Simulation summary

In2ScAlAs4 [R3m], lattice parameters set to In2GaAlAs4 values | DFT (PBEsol) | computed energy gap: 0.9 eV
MgCu2In2S5 [Cm], +4.5% biaxial strain in the (010) plane, other dimensions held | hybrid DFT (HSE06) (remark: doubtful: this method may have relaxed the cell to another structure than the given one) | computed energy gap: 1.2 eV
Pb4ZnSSe4 [R3m] | PBE0 | computed energy gap: 1.9 eV
ScAl2In3Se6 [Cm] | hybrid DFT (HSE06) | computed energy gap: 0.4 eV